First-principles data

AgAu (P4/mmm), 1 + 1 superlattice by RPBE+D3 => electronic density of states near the Fermi level (within about 0.4 eV) 0.256 states/eV per atom
SnPbGe$_{2}$P$_{2}$As$_{2}$ (Cm), 1 + 1 superlattice by r2SCAN+SOC => electronic density of states near the Fermi level (within about 0.4 eV) 0.268 states/eV per atom
Ru$_{2}$ZnGe (P4/mmm) by optB88-vdW => electronic density of states near the Fermi level (within about 0.4 eV) 0.965 states/eV per atom
Li$_{2}$TaNbN$_{2}$Cl$_{2}$ (P$\bar{6}$m2), 1 + 1 superlattice by r2SCAN+rVV10 (remark: doubtful) => electronic density of states near the Fermi level (within about 0.4 eV) 0.393 states/eV per atom
PdCuSn2 (Pmma) by DFT-r2SCAN => electronic density of states near the Fermi level (within about 0.4 eV) 0.369 states/eV per atom
TiW$_{2}$VC$_{2}$ (Pm) by SCAN => electronic density of states near the Fermi level (within about 0.4 eV) 0.428 states/eV per atom
Pt2NiPdSi4 (Pm), 2 + 2 superlattice by DFT-PBE (remark: doubtful: differences from other cells or methods may come from unequal k-meshes, smearings or other settings) => electronic density of states near the Fermi level (within about 0.4 eV) 0.279 states/eV per atom
Pt$_{3}$As (I4/mmm) by rSCAN => electronic density of states near the Fermi level (within about 0.4 eV) 0.500 states/eV per atom
Co$_{3}$Pd (Imm2) by DFT (LDA) => electronic density of states near the Fermi level (within about 0.4 eV) 1.000 states/eV per atom, electron spin polarization in an energy window around E$_{F}$ -61.84 %, largest on-site spin moment 1.729 Bohr magnetons
Zr$_{2}$TaNbN$_{4}$ (P2$_{1}$/m), 2 + 2 superlattice by AM05 => electronic density of states near the Fermi level (within about 0.4 eV) 0.337 states/eV per atom
Au$_{2}$CuIn (Pmmm) by MS2 => electronic density of states near the Fermi level (within about 0.4 eV) 0.289 states/eV per atom
HfZrSO (P$\bar{6}$m2), 2 + 2 superlattice by DFT-r2SCAN => electronic density of states near the Fermi level (within about 0.4 eV) 0.110 states/eV per atom
MoGeSi (Cmcm) by DFT-PBEsol => electronic density of states near the Fermi level (within about 0.4 eV) 0.163 states/eV per atom
NbMoS$_{4}$ (Cm) by rVV10 => electronic density of states near the Fermi level (within about 0.4 eV) 0.557 states/eV per atom
HfTiZr$_{2}$N$_{4}$ (Pmm2), 1 + 1 superlattice by DFT-PBE => electronic density of states near the Fermi level (within about 0.4 eV) 0.305 states/eV per atom
Nb$_{6}$AlGa (Pm$\bar{3}$), 1 + 1 superlattice by LAK => electronic density of states near the Fermi level (within about 0.4 eV) 1.117 states/eV per atom
Sc$_{2}$PBi (R$\bar{3}$m) by DFT-PBEsol => electronic density of states near the Fermi level (within about 0.4 eV) 0.520 states/eV per atom
CoPtCu (Imm2) by DFT-PBEsol (remark: doubtful: the average over energy may be far from the value at the Fermi level itself, and can even change the other way) => electronic density of states near the Fermi level (within about 0.4 eV) 1.009 states/eV per atom
TiSeS (P$\bar{3}$m1), 4 + 4 superlattice by rev-vdW-DF2 (remark: doubtful) => electronic density of states near the Fermi level (within about 0.4 eV) 0.282 states/eV per atom
NbCoPtAl (Pmmm) by SCAN (remark: doubtful: the average over energy may be far from the value at the Fermi level itself, and can even change the other way) => electronic density of states near the Fermi level (within about 0.4 eV) 0.849 states/eV per atom
MnCoPtNi (Pmmm) by DFT-r2SCAN => electronic density of states near the Fermi level (within about 0.4 eV) 0.618 states/eV per atom, electron spin polarization in an energy window around E$_{F}$ -37.87 %, largest on-site spin moment 3.766 Bohr magnetons
Fe$_{2}$Pt$_{4}$CuNi (P4/mmm), 1 + 1 superlattice by PW91 (remark: not the ground state) => electronic density of states near the Fermi level (within about 0.4 eV) 0.824 states/eV per atom, electron spin polarization in an energy window around E$_{F}$ -53.61 %, largest on-site spin moment 3.245 Bohr magnetons
Si$_{6}$GeCSn$_{4}$ (Pc), 2 + 2 superlattice by revPBE => electronic density of states near the Fermi level (within about 0.4 eV) 0.274 states/eV per atom
NiPdGe$_{2}$ (P2$_{1}$/m), 1 + 1 superlattice by vdW-DF-cx => electronic density of states near the Fermi level (within about 0.4 eV) 0.320 states/eV per atom
Li$_{2}$NaSi (I4/mmm) by DFT-r2SCAN => electronic density of states near the Fermi level (within about 0.4 eV) 0.441 states/eV per atom
CoCu (P4/mmm), 1 + 1 superlattice by LDA (VWN) => electronic density of states near the Fermi level (within about 0.4 eV) 1.140 states/eV per atom, electron spin polarization in an energy window around E$_{F}$ -68.20 %, largest on-site spin moment 1.659 Bohr magnetons
EuCd2SbAs (P3m1), 1 + 1 superlattice by RPBE (remark: doubtful) => electronic density of states near the Fermi level (within about 0.4 eV) 0.065 states/eV per atom, electron spin polarization in an energy window around E$_{F}$ 38.90 %
TaNbC$_{2}$ (P$\bar{6}$m2) by DFT (LDA) => electronic density of states near the Fermi level (within about 0.4 eV) 0.419 states/eV per atom
1T-TiS2 (P-3m1) by rev-vdW-DF2 => electronic density of states near the Fermi level (within about 0.4 eV) 0.216 states/eV per atom
MnCo$_{3}$ (Pm$\bar{3}$m) by WC (remark: doubtful) => electronic density of states near the Fermi level (within about 0.4 eV) 1.802 states/eV per atom
TiRuNiAl (P4mm) by WC => electronic density of states near the Fermi level (within about 0.4 eV) 0.460 states/eV per atom
InBSb$_{2}$ (P$\bar{4}$m2) by DFT-PBE => electronic density of states near the Fermi level (within about 0.4 eV) 0.192 states/eV per atom